Simulation summary

We ran DFT-r2SCAN on Sc(BH4)3 (Fm-3c) and found that its calculated minimum direct energy gap is 3.97 eV.
When AcGaSe3 (C2/m) is calculated with r2SCAN+rVV10, the electron effective mass mn* (density of states) is 0.74 m0, the conduction-band effective DOS at 300 K is 1.6e+19 cm⁻³, the splitting between the lowest and second-lowest conduction bands is 0.17 eV, the effective mass (holes) is 0.81 m0, the density-of-states mass md* for holes is 0.86 m0 and the valence band effective density of states Nv at 300 K is 2e+19 cm⁻³.